Simulation summary

r2SCAN+D4 gives orthorhombic Bi₂Se₂S (Pnma) a formation energy of -0.4 eV per atom.